DFT results

compound; symmetry; functional; result
lithium europium fluoride LiEuF3; Pm-3m, no. 221; r2SCAN; computed min. direct gap 1.11 eV
Ca3AgBi2 intermetallic; Pnma, no. 62; r²SCAN+rVV10; "computed min. direct gap 0.37 eV; computed band gap in the presence of spin-orbit coupling 0.14 eV"
GaSO5H; C2/c, no. 15; HSE06; "computed min. direct gap 6.25 eV; computed band gap in the presence of spin-orbit coupling 6.25 eV"
Rb2Pu2TiSe6; C2/m; HSE06; computed min. direct gap 1.25 eV
thallium lanthanum bromide Tl5LaBr8; I-4, no. 82; r²SCAN+rVV10; "computed min. direct gap 3.24 eV; computed band gap in the presence of spin-orbit coupling 2.93 eV"
(NH4)4HgBr6; P4/mnc; HSE06; "computed min. direct gap 3.36 eV; computed band gap in the presence of spin-orbit coupling 3.18 eV; computed Eg^dir (with SOC) 3.33 eV"
stannic sulfate (Sn(SO4)2); C2/m, no. 12; HSE06; "computed min. direct gap 4.95 eV; computed band gap in the presence of spin-orbit coupling 4.95 eV; computed Eg^dir (with SOC) 4.95 eV"
calcium nickel neptunium oxide CaNiNpO6; C2/c, no. 15; HSE06; "computed min. direct gap 2.46 eV; computed band gap in the presence of spin-orbit coupling 2.19 eV"